DFT results

Calculations on Ni1 O1 Zr3 (Cmcm, no. 63) ((010) biaxial strain, ε = +1.5%) with r2SCAN+rVV10 yield an average volume per atom of 16.2 Å3/atom. With HSE06 hybrid DFT, we obtain for Ge1 Si1 (P3m1, no. 156) an average volume per atom of 21.4 Å3/atom. With DFT-LDA, we obtain for In1 Zn3 Zr2 (Pmm2, no. 25) an average volume per atom of 17.4 Å3/atom. Calculations on Ba4 In1 Zn1 (P4/mmm, no. 123) with PET-MAD-S 1.6 (machine-learned potential) yield an average volume per atom of 45.2 Å3/atom.